crystal & symmetry & system & functional & remark & result \\
\hline
hexagonal CsScBr$_{3}$ & No. 194 & - & GGA-PBEsol & - & atomic volume 32 Å^3/atom \\
tetragonal Pb$_{2}$SnHfO$_{6}$ & No. 123 & - & GGA-PBEsol & - & atomic volume 14 Å^3/atom \\
trigonal W$_{2}$Mo$_{2}$SeTe$_{7}$ & No. 156 & - & rev-vdW-DF2 & - & cell parameter a 3.504 Å; cell parameter along the c axis 27.95 Å; density ρ 8.557 g cm⁻³; average nearest-neighbor distance ⟨d$_{NN}$⟩ 2.704 Å \\
PdNiSi2 & P4mm & - & PET-MAD-S 1.6 (machine-learned potential) & - & lowest zone-centre optic mode frequency (negative when imaginary) 138.4 1/cm \\
monoclinic Cr$_{2}$VAs$_{2}$I$_{2}$ & No. 12 & +1.6% strain applied along the [001] axis & GGA-PBEsol & - & longest As–neighbour distance in the first coordination sphere 2.497 Å; strain averaged over the two transverse directions -0.311 % \\
Ti2CN & P4/mmm & -0.8% uniaxial strain along [100] & GFN1-xTB (tight binding) & - & lowest zone-centre optic mode frequency (negative when imaginary) 229.6 1/cm \\
trigonal Na$_{2}$CoNiO$_{4}$ & No. 164 & - & GGA-PBEsol & - & average DOS within approximately ±0.2 eV of the Fermi level 0.379 states/eV per atom; electron spin polarization in an energy window around E$_{F}$ 78.46 %; largest single-site spin moment (m$_{max}$) 0.734 μB \\
trigonal ZrWSe$_{3}$Te & No. 156 & - & vdW-DF & - & computed band gap E$_{g}$ 0.0 eV \\
β-Ge$_{3}$N$_{4}$ & No. 176 & - & SevenNet-0+D3(BJ) (machine-learned potential) & - & atomic volume 12 Å^3/atom \\
orthorhombic HfNb$_{2}$VO$_{8}$ & No. 65 & +0.8% strain applied along the [001] axis & r²SCAN & - & electron spin polarization in an energy window around E$_{F}$ 87.16 %; largest single-site spin moment (m$_{max}$) 1.880 μB \\
CdZnH4 & Cmmm & - & SevenNet-l3i5 (machine-learned potential) & - & atomic volume 10 Å^3/atom \\
trigonal PdAuSn$_{2}$ & No. 164 & -1.5% strain applied along the [0001] axis & GGA-PBE & - & atomic volume 22 Å^3/atom \\
hexagonal Pb$_{2}$Bi & No. 194 & - & GGA-PBE & doubtful & average DOS within approximately ±0.2 eV of the Fermi level 0.538 states/eV per atom \\
trigonal BiCuCoSn & No. 156 & constrained to the AuCuCoSn lattice & GGA-PBEsol & - & average nearest-neighbor distance ⟨d$_{NN}$⟩ 2.473 Å; mean Bi-site bond distance (CN = 6) 2.606 Å \\
tetragonal Pt$_{2}$CuAl$_{6}$ & No. 139 & (001)-plane biaxial strain: -0.75% & EAM (force field) & - & strain energy per atom 0.361 meV atom⁻¹; ⟨σ$_{∥}$⟩ (tension positive) -0.408 GPa \\
trigonal Nb$_{2}$TiC$_{3}$ & No. 164 & - & WC & - & computed band gap E$_{g}$ 0.0 eV \\